First-principles data

When monoclinic calcium indium niobium oxide (Ca2InNbO6) in #14 is calculated with PBEsol, the a-axis length is 5.490 Å, the b lattice parameter is 5.710 Å, the cell length c is 9.629 Å and the unit-cell angle β is 124.96 °.